DFT results

Within r2SCAN, hexagonal scandium iridium zinc germanide (Sc3IrZn3Ge2) in P-62m, no. 189 is found to have a bulk modulus of 108 GPa.
Mn4GaSiC2 in P-6m2 was studied in r2SCAN, where its bulk modulus equals 177 GPa.